DFT results

compound; system; functional; remark; result
CH3CH(CH3)NCHCHNC(CH3)CH3* → CH3CH(CH3)NCHCNC(CH3)CH3* + H* on Ni(111); -; r2SCAN+rVV10//rev-vdW-DF2; not checked against measurements; reaction energy for separately adsorbed reactants and products -0.22 eV
α-quartz SiO2(10-10) with 7.6 vicinal silanols per nm²; "etch step (*O)SiF3 + HF(g) → *OH + SiF4(g) (HF breaking the last Si-O back bond, with a neighbouring group of the surface as the proton's relay; once the site has reacted with 2 HF), 1.31 nm² cell"; HSE06-D3(BJ)//r2SCAN+rVV10; "not checked against measurements; other bonds change too"; "energy of the separated products relative to the separated reactants 0.05 eV; energy change on forming the adsorbed products from the separated reactants -0.28 eV"
the reaction Al(CH3)* + H* → Al* + CH4* on Al/Ru-terminated RuAl(110); -; optB88-vdW//rev-vdW-DF2; this method puts whole depositions too far uphill; reaction energy for separately adsorbed reactants and products 0.47 eV
O2* dissociation to 2 O* on Rh(111) + 2.5 Me-amd/nm²; 1.57 nm² cell, Me-amd: N,N'-dimethylacetamidinate; rev-vdW-DF2; not checked against measurements; reaction energy for separately adsorbed reactants and products -2.53 eV